Formula  System  Theory  Remark  Result
amorphous SiO2 film surface with an areal OH density of 4.1/nm²  tetrakis(dimethylamido)hafnium adsorbed on a full inhibitor layer of butyl(dimethylamino)dimethylsilane (bound by SiMe2(nBu)(NMe2) + H* → SiC6H15* + C2H7N; 2.1 per nm²), less one molecule per cell,, 1.45 nm² periodic slab model  rev-vdW-DF2//r²SCAN+rVV10  not checked against measurements; one patch of a glass that a learned potential made; the slab has a lower form  molecular E_ads, negative for exothermic adsorption -1.02 eV
gaseous bis(1-dimethylamino-2-propoxo)nickel (Ni(dmap)2)  N atom (bonded to 3 C and Ni; one of 2 alike), isolated molecule  PBEsol ΔSCF on r²SCAN+rVV10 geometries  its lab check passed, but lacked some of these elements  vacuum-referenced N 1s core-level binding energy calibrated against one experimental peak 405.65 eV; EB(N 1s) − EB(N 1s of N bonded to 3 H in gas-phase NH3) 0.13 eV
gas-phase ion-pair formation e⁻ + NiCl2(NCMe) → NiCl2⁻ + MeCN⁺ + e⁻  NCMe: acetonitrile  r²SCAN-D4//ωB97X-D3(BJ)  not checked against measurements  Eth (thermochemical, 0 K) 9.98 eV
CaZrO3 (perovskite)  (001)-oriented film under -3% biaxial strain, space group P21/m  DFT (PBEsol)  not checked against measurements  strain energy relative to the unstrained cell 115.3 meV per formula unit; in-plane stress (σxx + σyy)/2 (tensile positive) -10.0 GPa
gas-phase dissociation Nb(OEt)4⁺ → Nb(OEt)3 + OEt⁺ (rearranged)  -  ωB97M-V//ωB97X-D3(BJ)  not checked against measurements  ΔE_diss(0 K) 5.17 eV
AlN (wurtzite), La content 33.3% of cation sites  (0001) film, -1% epitaxial strain, one Al32La16N48 SQS supercell  DFT-LDA  not checked against measurements  cell length a 3.314 Å; c lattice parameter 5.396 Å
HCO* on F-precovered Mo(110), 10.7 F nm⁻²  periodic surface cell of 1.12 square nanometres  rev-vdW-DF2  the layer rearranges into a higher form than its reference, and a lower one may exist; the layer has a lower arrangement that the search missed  minimum bond length from adsorbed-species carbon to surface molybdenum 2.19 Å; minimum bond length from adsorbed-species oxygen to surface molybdenum 2.10 Å; C–H bond length in the adsorbate 1.10 Å; C–O bond length in the adsorbate 1.42 Å
the gas-phase reaction ZnCl2(PMe3) → ZnCl2 + PMe3  -  a collision-limit estimate on CCSD(T)//PBE0-D3(BJ)  not checked against measurements  common logarithm of an upper bound on the high-pressure-limit rate constant in s⁻¹ at 200 °C 5.5; common logarithm of an upper bound on the high-pressure-limit rate constant in s⁻¹ at 300 °C 7.4; common logarithm of an upper bound on the high-pressure-limit rate constant in s⁻¹ at 400 °C 8.8
magnesium–sulfur neutral-atom pair in isolation  minimum-energy electronic state among those found  scalar-relativistic r²SCAN  -  HOMO level at 0.9 Å separation -5.75 eV; HOMO level at 1 Å separation -5.62 eV; HOMO level at 1.1 Å separation -5.58 eV; HOMO level at 1.2 Å separation -5.62 eV; HOMO level at 1.3 Å separation -5.73 eV; HOMO level at 1.4 Å separation -5.88 eV
reaction RuCp2(g) + 2.024 Al(CH3)3(g) → RuAl(s) + 1.024 Al(CH3)2Cp(g) + 4/3 CpH(g) + 47/21 CH4(g)  -  optB88-vdW//rev-vdW-DF2  this method missed its lab check, putting depositions too far uphill  reaction energy (electronic) -1.99 eV; ΔrG at 200 °C, pi = 1 bar for every gas -2.66 eV; ΔrG at 300 °C, pi = 1 bar for every gas -2.80 eV; ΔrG at 400 °C, pi = 1 bar for every gas -2.94 eV
gaseous LiH  name: lithium hydride  B2GP-PLYP-D3(BJ)//ωB97X-D3(BJ)  not checked against measurements  ionization energy without geometry relaxation 7.97 eV; ionization energy (adiabatic, cation in loosely held pieces) 7.61 eV; vertical first electron affinity 0.28 eV
gaseous In(CH2SiMe3)Cl2⁻  doublet, anion of: dichloro(trimethylsilylmethyl)indium  ωB97X-D3(BJ)  -  r(In-C) (center to ligand) 2.202 Å; min. In-Cl distance (centre to ligand) 2.464 Å; longest centre–ligand distance r_max(In–Cl) 2.469 Å; smallest ∠(C–In–Cl) 103 degrees; maximum C–In–Cl valence angle 110 degrees; ∠Cl–In–Cl 105 degrees
chromium–niobium neutral-atom pair in isolation  minimum-energy electronic state among those found  scalar-relativistic r²SCAN  -  HOMO level at 2 Å separation -4.29 eV
unsupported (011) nanosheet comprising 8 cationic layers of orthorhombic Pca21-ZrO2  polar axis c, with 1 × (O²⁻ added on the positive face and O²⁻ taken off on the negative face) per 38 Å² cell  r²SCAN+rVV10  not checked against measurements; it may have no barrier to the lower form; only metastable  mean cation q_Bader (cation layer 7 from the +P face) 2.66 e; mean cation q_Bader (cation layer 8 from the +P face) 2.60 e
periclase (MgO)  K substitutional on Mg, -1 charge state, 1 × 10²⁰ defects per cm³, excluding phonon scattering by free carriers  HSE06 (partly with r²SCAN force constants) + T-matrix and Boltzmann transport  the same calculation in r2SCAN missed its lab check on dopants that give free carriers; the defect's scattering is probably a little low  mean defect scattering rate of 2 THz phonons 0.30 ns⁻¹; mean defect scattering rate of 3 THz phonons 1.6 ns⁻¹; mean defect scattering rate of 4 THz phonons 5.5 ns⁻¹; mean defect scattering rate of 6 THz phonons 79 ns⁻¹; mean defect scattering rate of 8 THz phonons 120 ns⁻¹; mean defect scattering rate of 12 THz phonons 180 ns⁻¹
Si at the coincidence interface of Mo(110) with TiN(001)  one solute atom per 0.84 nm², matched at 12:10 surface cells, rotated by 26.2°, TiN strained by -1.9% and -4.1%  DFT (r2SCAN)  not checked against measurements; an idealized interface, with no sites tried inside the TiN; the fracture surfaces are metastable  free-surface segregation energy of a solute from a substitutional site in bulk Mo to the TiN fracture surface (negative if bound) 1.46 eV
2×1-reconstructed clean Si(001)  reaction GeH2(g) → GeH2* (addition to dangling bonds; the Ge atom bridges the two sites) at the two atoms of one dimer (bare Si and bare Si), 2.36 nm² simulation cell  RPBE//r²SCAN+rVV10  not checked against measurements  E_rxn (product vs. separated reactants) -2.27 eV
gas-phase dissociation BCl2(StBu) → BCl(StBu) + Cl  -  B2GP-PLYP-D3(BJ)//ωB97X-D3(BJ)  not checked against measurements  bond dissociation energy (BDE) at 0 K 4.88 eV
cleavage of the Si–Ge bond by aqueous F⁻ in the SiF3-GeH3 cluster model of SiGe  with 3 extra explicit water molecules and 1 M etchant, via an associative route  ωB97M-V/SMD//B3LYP-D4  this method missed its lab check; no saddle was found, so a constrained structure stands in for it  ΔE_elec of TS1 (Si-F formation) vs. separated reactants -25.5 kJ mol⁻¹
B diffusion into the Ru(0001) surface  B at 1.7 at./nm², from its strongest binding site on the surface to its strongest within 2.15 Å below it  BEEF-vdW + harmonic transition-state theory on rescaled rev-vdW-DF2 geometries and vibrations  not checked against measurements  log₁₀ k (T = 200 °C, k in s⁻¹) -5.1; log₁₀ k (T = 300 °C, k in s⁻¹) -2.0; log₁₀ k (T = 400 °C, k in s⁻¹) 0.2
gas-phase DEA reaction RuOBr3 + e⁻ → RuOBr2 + Br⁻  -  PBE0-D3(BJ)//ωB97X-D3(BJ)  not checked against measurements; a ground state's spin is unsure  Eth (thermochemical, 0 K) -1.25 eV
bare Cu(111) slab  Al atom (bonded to Cl, and to 3 Cu of the surface) of intact adsorbed AlCl, areal coverage of 1.14 per square nanometer  r²SCAN ΔSCF on r²SCAN+rVV10 geometries  not checked against measurements  core-level Al 2p3/2 binding-energy shift (relative to Al bonded to Cl in gaseous aluminium monochloride, after adding the adsorbate-free surface's work function) -3.78 eV; initial-state part of the Al 2p3/2 shift (relative to Al bonded to Cl in gaseous aluminium monochloride, after adding the adsorbate-free surface's work function) 0.47 eV; final-state (screening) part of the Al 2p3/2 shift (relative to Al bonded to Cl in gaseous aluminium monochloride, after adding the adsorbate-free surface's work function) -4.25 eV
Co(EtCp)2 adsorbed on Si-terminated CoSi2(111)  -  rev-vdW-DF2  this method missed its lab check  adsorption energy E_ads (negative = bound) -1.85 eV; reaction energy of formation from solid cobalt, gaseous CH4 and gaseous H2 12.69 eV
gaseous MoCpBr⁻  doublet, anion of: bromo(cyclopentadienyl)molybdenum  B2GP-PLYP-D3(BJ)//ωB97X-D3(BJ)  -  electronic energy of the sextet relative to the doublet 0.48 eV